Simulation summary

compound	symmetry	system	method	remark	result
MgHfZn	P4/nmm	-	r2SCAN	-	formation enthalpy -0.12 eV/atom
Ca2GeO4	Fddd	-	PBEsol0	-	B_0 105 GPa
CoAl12(001) slab	Im-3	11.1 Å thin film	LDA	-	calculated band gap E_g 0.00 eV
CrW5Pt2	P-4m2	-	PBEsol	-	calculated band gap E_g 0.00 eV
Ca2SiO4(001) slab	C2/c	8.9 Å thin film	LDA	doubtful: it includes the strain energy of another functional's geometry	surface formation energy 0.96 J/m2
Nb3N2(0001) slab	R-3c	10.3 Å thin film	HISS	-	work function 5.01 eV
Mn2Pt9Pd	P4/mmm	neutral Pt-site vacancy (VPt) (site 1 of 4), cell size N_atoms = 48	BEEF-vdW	-	electronic density of states near the Fermi level (within about 0.4 eV) 1.049 states/eV per atom; spin polarization around the Fermi energy 12.25 %; largest local magnetic moment (spin contribution) 3.853 μ_B
tetragonal spinel GeCu2O4	-	-	r2SCAN	-	calculated largest spacing between adjacent energy levels near the Fermi level 0.928 eV; calculated energy gap between occupied and unoccupied states 0.928 eV
In3Cu2Co2Sb3	P3m1	-	LDA	doubtful: it includes the strain energy of another functional's geometry	formation enthalpy 0.02 eV/atom
ThNiSi(110) slab	I41md	4.3 Å thin film	HSE06	doubtful: it includes the strain energy of another functional's geometry	surface formation energy 1.57 J/m2
Sr2Sc2O5	C2/m	neutral O vacancy (4-fold site), 36-atom cell, from the pure elements	PBEsol	-	formation energy 6.23 eV
Ba3Zn4Ga2	C2/m	Ge substituting for Ga, 25% Ge	PBEsol	-	electronic density of states near the Fermi level (within about 0.4 eV) 0.822 states/eV per atom
InGa6P7	P1	neutral Ga-site vacancy (VGa) (site 2 of 3), cell size N_atoms = 28	r2SCAN	-	average displacement of first-nearest-neighbor atoms away from the defect site -0.109 Å; maximum atomic displacement in the host lattice 0.282 Å
BaMgAu2Ga(100) slab	I-4m2	6.6 Å thin film	PBEsol	-	surface formation energy 0.82 J/m2
CaZnSi(11-20) slab	P63/mmc	8.4 Å thin film	HSE06	doubtful: this k-mesh is coarse for a metal	conduction band minimum below the vacuum level 3.13 eV
Ta3MnRu2(110) slab	P4/mmm	6.4 Å thin film	r2SCAN+rVV10	-	electronic density of states near the Fermi level (within about 0.2 eV) 0.760 states/eV per atom